Simulation summary

aqueous half-reaction [Cu(C3H4N2)(H2O)5]²⁺ + e⁻ ⇌ [Cu(C3H4N2)(H2O)3]⁺ + 2 H2O, ligand, in any protonation state: pyrazole by ωB97M-V/SMD//B3LYP-D4 with no outer waters and a literature proton hydration energy (remark: this method missed its lab check; the method's mean absolute error on like measurements is 0.49 V) -> standard electrode potential relative to the standard hydrogen electrode (SHE) 0.76 V
pristine Ru(0001), C atom (bonded to 3 H and C; one of 2 alike) of intact adsorbed iPrOH, areal coverage of 0.99 per square nanometer by PBEsol ΔSCF on r²SCAN+rVV10 geometries (remark: not checked against measurements) -> core-level C 1s binding-energy shift (relative to C bonded to 3 H and C in gaseous iPrOH, after adding the adsorbate-free surface's work function) -1.07 eV
Si–N bond cleavage in Si(NH2)F2-N(SiH3)2 (silicon nitride cluster model) via acid hydrolysis with aqueous H3O⁺, microsolvated by 3 extra waters, 1 mol/L etchant, associative route by r²SCAN-D4/SMD//B3LYP-D4 (remark: this method missed its lab check; ωB97M-V's Si-N barriers are far below those from measured etch rates) -> largest free energy barrier at 25 °C measured from the reactants or any preceding minimum 37.1 kJ/mol, log10 of the pseudo-first-order Eyring rate constant per bond in s⁻¹ at 25 °C and 1 mol/L etchant 6.3
isolated TiO2(100) slab of 8 cation layers cleaved from bulk anatase (I41/amd), 2×1 lateral supercell (A = 72 Å²), top and bottom surfaces each carrying 4 HF by r²SCAN+rVV10 (remark: not checked against measurements) -> ECoN in cation layer 1 from the surface (mean of both sides) 5.6, ECoN in cation layer 2 from the surface (mean of both sides) 5.9, ECoN in cation layer 3 from the surface (mean of both sides) 6.0, ECoN in cation layer 4 from the surface (mean of both sides) 6.0
hexagonal CdS in P6_3mc, 1/3[-1-123](11-22) slip, interplanar spacing 1.34 Å at the slip plane by PBEsol on r²SCAN geometries (remark: not checked against measurements) -> unstable stacking fault energy γ_usf with in-plane relaxation also allowed 890 mJ/m²
the gas-phase dissociative ionization e⁻ + MoO(OEt) → MoO + OEt⁺ (rearranged) + 2 e⁻ by PBE0-D3(BJ)//ωB97X-D3(BJ) (remark: not checked against measurements) -> reaction threshold energy from thermochemistry at 0 K 10.73 eV
Si32C16O48H32 supercell representing OSG (SiCOH) with one CH2 bridge per three oxygen bridges, one CO molecule, at one cell's bottleneck, in a ring of 8 Si, 2 C and 6 O atoms, centred 2.13 Å from the nearest atom of the undisturbed glass, closest contact O to H 2.21 Å, at the transition state by r²SCAN+rVV10 (remark: the glass is a bond-switching model) -> net charge of the molecule from Bader analysis -0.03 e, bond length of the molecule 1.138 Å, max. glass-atom displacement 0.46 Å, glass deformation energy E_def 0.30 eV
bare TiN(100) vs. amorphous SiO2 (4.1 OH nm⁻²), initial uptake of WCl5 after the inhibitor butanethiol (100 Pa; a full layer wherever it stays), p_precursor = 10 Pa by transition-state theory on r²SCAN+rVV10 (no better than guessing on published processes) (remark: this method missed its lab check on sticking probabilities; first steps on ideal surfaces, not a film's selectivity; one patch of a glass that a learned potential made; the limits are for a further step that takes 1 s or no time; the slab has a lower form; this approach missed its lab check on selectivity; uptake on TiN(100) is rough) -> lower limit of log10(uptake rate on TiN(100) / uptake rate on SiO2) at 250 °C -27.2, lower limit of log10(uptake rate on TiN(100) / uptake rate on SiO2) at 400 °C -24.8, lower limit of log10(uptake rate on TiN(100) / uptake rate on SiO2) at 550 °C -23.0, upper bound on log10(r_TiN(100)/r_SiO2) at 250 °C -25.1, upper bound on log10(r_TiN(100)/r_SiO2) at 400 °C -20.1, upper bound on log10(r_TiN(100)/r_SiO2) at 550 °C -16.6